1. adsorbed Co2 cluster on an α-cristobalite SiO2(101) slab with areal densities of 2.4 nm⁻² for OSi(CH3)3 and 2.4 nm⁻² for OH, unreacted with the surface: r2SCAN+rVV10 (remark: this method missed its lab check; an atom lies within the surface; may include a change of the surface itself; rests on an intact structure that is metastable against reacting with the surface) energy of the heaped or upright form less the flat-lying form 0.16 eV